Computed values

- carbon(111) [Fd-3m] deposited on hafnium triselenide (001) [P2_1/m]: r2SCAN+rVV10 minimum distance across the interface d_min 1.99 Å
- Fm-3m Au(100) on C2/m Al2O3(100): r2SCAN+rVV10 minimum distance across the interface d_min 2.83 Å, interface dipole barrier 0.953 eV